Simulation summary

low quartz (silica), nearest-neighbor C_{O}–Zr_{Si} pair, charge +2, C1 symmetry, local vibrational mode: the only one, mainly a stretch of O-C
functional: r2SCAN
remark: its lab check passed, but had no case like this
change in harmonic wavenumber when the defect's carbon-12 atom is replaced by carbon-13: -37.2 cm-1
harmonic isotopic shift on replacing ¹⁶O with ¹⁸O at a site 1.27 Å from the defect's C: -31.4 cm-1

amorphous oxide with a metal composition of In:Ga:Zn = 1:1:2, In atom (bonded to 5 O at 2.06 to 2.17 Å), defect-free, melt-quenched sample 2
functional: r²SCAN with semicore states
remark: such values missed their lab check, which had only other elements; a learned potential made the glass; the sign means little, as η is near 1
¹¹⁵In NMR quadrupolar coupling parameter C_Q: -147 MHz

Ta(HBr)(NH2)Br4(ads) → Ta(NH2)Br4(ads) + HBr(ads) on ε-TaN(10-11) (N termination)
functional: optB88-vdW//rev-vdW-DF2
remark: the same calculation in rev-vdW-DF2 missed its lab check; only an estimate, as no saddle converged; a reactant or product has no intact minimum; further bonds break past the saddle; the top lies below the separated reactants or products
forward barrier E_a,fwd, referenced to the adsorbed reactant: -0.01 eV

single gas-phase pair of neutral Te and La atoms, head-on approach along the lowest potential curve found, at the stated c.m. energy
functional: scalar-relativistic PBE0
remark: not checked against measurements
turning-point distance for a collision energy of 1 eV: 2.117 angstrom
turning-point distance for a collision energy of 3 eV: 2.050 angstrom
turning-point distance for a collision energy of 10 eV: 1.892 angstrom
turning-point distance for a collision energy of 30 eV: 1.650 angstrom
turning-point distance for a collision energy of 100 eV: 1.320 angstrom
turning-point distance for a collision energy of 300 eV: 1.022 angstrom

transition state of oxygen in-diffusion at the (111) surface of iridium, the most weakly bound atom of an adsorbed layer of 5.2 O atoms/nm² (3 per cell), with the others left on the surface, between its most stable site up to 2.15 Å deep and that 2.15 to 4.3 Å deep
functional: rev-vdW-DF2
maximum host-atom displacement induced by all O atoms in the cell: 1.09 angstrom
elastic energy stored in the cell's host lattice by all its oxygen atoms: 3.94 eV

silicon carbide (SiC) (P63mc, No. 186), Al on Si's site at the C core of the basal 30° Shockley partial, 4H polytype, Burgers vector 1/3⟨1-100⟩, line along ⟨11-20⟩, glide plane (0001), core structure: glide set, with its core atoms paired along the line, one defect per 12.3 Å of line
functional: HSE06 on r²SCAN geometries
remark: not checked against measurements
lowest-formation-energy charge state in the dislocation core, E_F at midgap: -1 e
equilibrium charge state q in the bulk for E_F = E_VBM + E_g/2: -1 e
charge transition level ε(0/-1) at the dislocation core, relative to the bulk VBM: 0.60 eV

gas-phase ion-pair formation e⁻ + ZrH(NHMe)3 → Zr(NHMe)3⁺ + H⁻ + e⁻
functional: r²SCAN-D4//ωB97X-D3(BJ)
remark: not checked against measurements
thermodynamic threshold (T = 0 K): 7.73 eV

OH-covered a-InGaZnO4 with 6.9 OH nm⁻², reaction O-H* + O-Zr(NEtMe)3* → (O)2Zr(NEtMe)2* + HNEtMe (later ligand exchange; following O-H* + Zr(NEtMe)4 → O-Zr(NEtMe)3* + HNEtMe; the grafted Zr is bonded to one O and one OH of the surface), 1.16 nm² supercell
functional: RPBE//r²SCAN+rVV10
remark: r2SCAN+rVV10 missed its lab check on barriers; a higher saddle may lie on the way; may be largely strain; one patch of a glass that a learned potential made; other bonds change too; the saddle covers only a later part of the step; the saddle may be that of another motion
E_a,rev (from adsorbed products): 0.94 eV
maximum uphill energy along the full pathway through desorption, from any state to any later one: 0.16 eV

amorphous oxide with a metal composition of In:Ga:Zn = 2:2:1, O atom (bonded to 2 In and 2 Ga at 1.88 to 2.54 Å), defect-free, melt-quenched sample 8
functional: r2SCAN
remark: such values missed their lab check; a learned potential made the glass
nuclear quadrupole coupling constant C_Q of ¹⁷O: 4.19 MHz
quadrupolar asymmetry parameter η_Q: 0.59

interstitial Cl in amorphous In-Zn oxide (In:Zn = 2:1), at a site where it rests at charge -1 as a chloride ion, with Cl bonded to Zn at 2.60 Å, In at 2.62 Å, In at 2.86 Å, Fermi level at the conduction band minimum, against ½Cl2
functional: DD-PBE0
remark: a learned potential made the glass; not checked against measurements; one site in one model; includes a lasting rearrangement of the glass
defect formation energy E^f[X^q] for q = -1: -1.29 eV

iridium monosilicide (IrSi) (Pnma, No. 62), randomly placed Ir atoms on Si sites, c = 6.0/100 per lattice site, or 12% relative to Si sites only, static ions, directional average
functional: LDA + Kubo-Greenwood on PBEsol geometries
remark: not checked against measurements; part may come from the host's own distortion; a cell changed shape, which a film might not allow
ρ_0: 214 μΩ cm
residual resistivity per unit defect concentration: 36 μΩ cm per % of sites

the gas-phase dissociation guan → CH3CHNC(N(CH3)2)NCH(CH3)2 + CH3, parent molecule: the neutral radical of the N,N'-diisopropyl-2-dimethylamidoguanidinato ligand
functional: PBE0-D3(BJ)//ωB97X-D3(BJ)
remark: not checked against measurements
D_0: 1.00 eV